Computed values

missing arsenic atom near the interface of In0.5Ga0.5P coherently grown on GaAs(001), 2.1 Å into the GaAs from interface 1, at a site bonded to 4 Ga, Fermi level at the VBM of GaAs, against grey As by HISS (remark: one site in one model; not checked against measurements) -> formation energy, charge state +3 3.05 eV, formation energy, charge state +2 3.29 eV, formation energy, charge state +1 3.35 eV, formation energy, charge state 0 4.35 eV, formation energy, charge state -1 5.37 eV
gaseous SnCl3(NEt2), name: trichloro(diethylamido)tin by G0W0@ωB97X-D3(BJ)//ωB97X-D3(BJ) (remark: not checked against measurements) -> binding energy of occupied level 8 counted down from the HOMO, degenerate levels counted once 13.6 eV, binding energy of occupied level 9 counted down from the HOMO, degenerate levels counted once 13.6 eV, binding energy of occupied level 10 counted down from the HOMO, degenerate levels counted once 14.1 eV, binding energy of occupied level 11 counted down from the HOMO, degenerate levels counted once 14.8 eV, binding energy of occupied level 12 counted down from the HOMO, degenerate levels counted once 16.0 eV, binding energy of occupied level 13 counted down from the HOMO, degenerate levels counted once 16.3 eV
monoclinic HfO2, Nb substituting for Hf neighboring Lu substituting for Hf (Nb_{Hf}–Lu_{Hf}), charge -1, spin 1/2, about C1 symmetry, nucleus: Hf with 7 O at 2.06 to 2.25 Å, 3.44 Å from the atom with the most spin by PBEsol on HSE06 geometries (remark: hardly checked against measurements for such a metal; the isotropic part lacks core polarization) -> ¹⁷⁷Hf isotropic hyperfine parameter a_iso 11.8 MHz, ¹⁷⁷Hf anisotropic hyperfine parameter b (A∥ = a + 2b) -0.23 MHz
La-substituted polar orthorhombic HfO2 with La on 6.25% of cation sites and 1.56% of the O sites vacant to compensate it, (111) film at +2% biaxial strain, one quasi-random Hf30La2O63 cell, uniform polarization reversal with the polar and spacer layers swapping roles by DFT-r2SCAN (remark: not checked against measurements; another path to the same state is lower) -> polarization switching barrier 41.5 meV per formula unit
supported Mn_6 cluster on a single layer of MoSe2, unreacted with the surface by rev-vdW-DF2 (remark: the same calculation in r2SCAN+rVV10 missed its lab check; its magnetic state differs between methods; the flat form isn't level) -> relative energy of the upright or heaped isomer with respect to the flat-lying isomer -0.99 eV
β-Si3N4, Cd substituting for Si (Cd_{Si}), charge -2 by r²SCAN + T-matrix (remark: not checked against measurements; the defect's scattering is probably a little low; a charged defect's resonance can depend on the cell's size; this method makes the pure crystal's conductivity far too high) -> lowest-lying phonon scattering resonance frequency, phase-shift derived, sharp or broad 2.6 THz
orthorhombic ordered Mg0.5Zn0.5O (Pmc2_1), Co substituting for Mg (Co_{Mg}), an ordered alloy by DD-RSH-CAM (remark: less sure for a partly filled d or f shell; the host's gap may be too wide; this method missed its lab check) -> (3+/+) level relative to the valence band maximum 0.57 eV, (3+/+) level's depth below the conduction band minimum 5.16 eV, (+/0) level relative to the valence band maximum 2.81 eV, (+/0) level's depth below the conduction band minimum 2.92 eV
clean W(110) surface, C atom (bonded to H and 2 C, and to 2 W of the surface; C-C 1.44 to 1.46 Å, C-surface W 2.54 to 2.62 Å) of intact adsorbed benzotriazole, coverage 0.88 per nm² by PBEsol ΔSCF on r²SCAN+rVV10 geometries (remark: its lab check passed, but had no case like this) -> binding energy of the C 1s photoemission line (zero at the Fermi level, calibrated using one measured line) 284.69 eV
isolated Hf adatom on Ni(111) at an A step (square microfacet) by r²SCAN+rVV10 -> energy change on moving from the terrace to the foot of the step -1.211 eV
C (Fd-3m), Ge on C's site next to Mg on C's site, in its lowest form at each charge by DD-r²SCAN -> defect relaxation volume in charge state +1 at E_F = E_VBM 17.7 Å³, relaxation volume of the defect with charge +1, electron chemical potential at the CBM 18.5 Å³, (dE_f/dε_∥)_min over orientations, (001) biaxial strain, tension positive, q = +1, E_F = E_VBM -988 meV/%, largest (most positive) strain derivative of the formation energy among defect orientations, (001) biaxial tension, charge state +1, Fermi level at the valence band maximum -891 meV/%, lowest slope of formation energy vs. tensile strain among defect orientations, uniaxial stress along [110], charge +1, Fermi level at the valence band maximum -645 meV/%, max. dE_f/dε over orientations (uniaxial stress ∥ [110], tensile ε > 0, q = +1, E_F = E_VBM) -274 meV/%
hexagonal MoC (P-6m2), vacancy-mediated migration of Ta, on Mo's site, paired with a vacancy of Mo by PBEsol on r²SCAN geometries (remark: the same calculation in r2SCAN missed its lab check) -> E_a for diffusion at constant c_v 2.99 eV
cubic AlNi (Pm-3m), Rh randomly substituted for Ni, 11.8 per 100 lattice sites, or 24% of the Ni sites by DFT-PBEsol -> rms displacement u_rms of atoms from their lattice sites 0.05 Å, maximum principal strain of any cell against the equal-volume ideal crystal, uncertainty up to 2 percentage points 0.4 %
(-111)-oriented monoclinic ZrO2 after surface hydroxylation (4.5 × 10¹⁴ OH/cm² in bridging sites), C atom (bonded to H and 2 C; one of 4 alike) of intact adsorbed MgCp2, coverage 0.75 per nm² by r²SCAN ΔSCF on r²SCAN+rVV10 geometries (remark: not checked against measurements; partly dissociated, with a bond stretched by over 18%; a bond of the surface opens) -> C 1s binding energy minus that of C bonded to H, 2 C and Mg in gaseous MgCp2 -2.11 eV, initial-state part of the C 1s binding-energy shift relative to C bonded to H, 2 C and Mg in gas-phase MgCp2 -0.77 eV, final-state (screening) contribution to the C 1s binding-energy shift relative to C bonded to H, 2 C and Mg in gaseous MgCp2 -1.34 eV
H at the Σ7(321)[-111] symmetric tilt GB in fcc Ir, interstitial, 1.21 solute atoms per nm² by LAK + Landauer transport (remark: the same calculation in r2SCAN missed its lab check on pure metals' clean boundaries; may not be converged) -> ΔRA relative to the clean boundary -0.037 fΩ m², AR 0.780 fΩ m², mean electron reflection probability 60.6 %, Landauer conductance per unit area 0.7771 ×10¹⁵ S/m²
wurtzite AlN, Al monovacancy neighboring Sc substituting for Al (V_{Al}–Sc_{Al}), charge -2, spin 1/2, about C1 symmetry, nucleus: Sc with 5 N at 1.93 to 2.72 Å, part of the defect, 4.36 Å from the atom with the most spin by DD-PBE0 on HSE06 geometries (remark: not checked against measurements) -> eQV_zz/h at the ⁴⁵Sc nucleus -32.0 MHz
ZrSiO4 (I41/amd), P on Si's site next to interstitial H, charge -1, spin 1/2, about C1 symmetry, nucleus: P with 1 H at 1.38 Å and 4 O at 1.58 to 1.71 Å, part of the defect, 3.83 Å from the atom with the most spin by DFT-HSE06 (remark: this charge is never the stable one; the isotropic part lacks core polarization) -> weakest principal phosphorus-31 hyperfine coupling -0.15 MHz, ³¹P principal hyperfine coupling constant (intermediate in magnitude) -1.32 MHz, largest-magnitude principal value of the ³¹P hyperfine tensor 5.99 MHz
the reaction Si2H6* → SiH3SiH2* + H* on Si-terminated tetragonal WSi2(112) precovered with 8.0 Cl per nm², 1.24 nm² cell by RPBE//rev-vdW-DF2 (remark: the layer has a lower arrangement that the search missed; the saddle has no imaginary mode on a rigid slab; the surface itself rearranges; may include a further rebuilding of the surface; any barrier to entering the layer is left out) -> transition-state energy referenced to the vapour-phase reactant 1.74 eV
cubic FeCo (Pm-3m), in tension along [110], other stresses relaxed by DFT-PBEsol -> true stress σ at a tensile strain of 1% 2.74 GPa, true stress σ at a tensile strain of 2.5% 6.84 GPa, true stress σ at a tensile strain of 5% 13.2 GPa, true stress σ at a tensile strain of 7.5% 19.0 GPa, true stress σ at a tensile strain of 10% 24.2 GPa, true stress σ at a tensile strain of 12.5% 28.9 GPa
HfS2 (P-3m1) with 5.56% As substitution for S (1.7×10²¹ cm⁻³), bulk layered crystal, periodic array of neutral dopants, at the undoped r2SCAN+rVV10 lattice, no spin-orbit coupling by TASK on r²SCAN+rVV10 geometries (remark: not checked against measurements; its carriers are neither clearly free nor bound; the valence band edge is ill-defined) -> calculated lowest minority-spin in-gap impurity band centre, E − E_VBM 0.20 eV, calculated minimum energy of the lowest spin-minority impurity band in the band gap, measured from the valence band maximum -0.01 eV, calculated E_IB,top − E_VBM for the lowest minority-spin in-gap impurity band 0.53 eV, filling of the lowest minority-spin impurity-derived band between the VBM and CBM 87 %, PDOS weight on As of the lowest minority-spin in-gap impurity state 33 %, proportion of the lowest in-gap impurity band localised on the neighbours of As (minority spin) 22 %
Si dangling bond (backed by two Si and one O) with added OH near the interface of HfO2/SiO2 on Si(001), 0.5 Å into the Si from interface 4, the lower (001) face of Si against SiO2 by HISS (remark: one site in one model; shallow levels aren't counted; a lower structure may be missing) -> most stable charge state over the full Si bandgap 0.00 e
hydroxylated α-Al2O3(0001) surface with 15.3 bridging OH groups per nm², C atom (in C7H11NZr; bonded to H, 2 C and Zr; one of 5 alike) of the adsorbed product of the step O-H* + O-Zr(C5H5)(NMe2)2* → (O)2Zr(C5H5)(NMe2)* + HNMe2 (earlier: ZrCp(NMe2)3 binds at O-H and loses NMe2 as HNMe2), coverage 0.73 per nm² by HSE06 ΔSCF on r²SCAN+rVV10 geometries (remark: not checked against measurements; the product may have lower forms) -> C 1s CLS vs. gaseous ZrCp(NMe2)3 (C bonded to H, 2 C and Zr) -1.37 eV
amorphous multicomponent oxide with In, Ga and Zn cations in a mole ratio of 5:1:6, O atom (bonded to 2 In and 1 Zn; to 3 In and 1 Zn without the defect; 2.53 Å from the defect) at an O vacancy holding one H (charge -1; as H on metal; the missing O was bonded to 3 In and 1 Zn; nearest metals Zn at 1.7 Å, In at 1.9 Å, In at 2.7 Å, Zn at 3.1 Å and In at 3.2 Å) by DFT-r2SCAN (remark: such values missed their lab check; a learned potential made the glass; metals trap two of the electrons, and in HSE06 such forms are almost never as stable as charge +1) -> C_Q (e²qQ/h) of ¹⁷O -3.07 MHz, electric-field-gradient (EFG) asymmetry η 0.33
monoclinic (P21/c) ZrO2 with La on 6.25% of the cation sites and compensating vacancies on 1.56% of the O sites, clamped to the polar phase's (001) plane at +1% biaxial strain, in its own lowest orientation, one quasi-random Zr30La2O63 cell by r²SCAN+rVV10 (remark: not checked against measurements) -> energy relative to the polar orthorhombic Pca2_1 film -10.4 meV per formula unit
the reaction HCOOH* → COOH* + H* on Mo(321) precovered with 3.6 N(CH3)2 per nm², 1.11 nm² cell by harmonic transition-state theory on optB88-vdW//rev-vdW-DF2 (remark: the same calculation in rev-vdW-DF2 missed its lab check on clean surfaces' barriers; any barrier to entering the layer is left out) -> log10 of the unblocked reaction probability per gas-surface encounter at 300 °C (no blocking by the layer) 0.0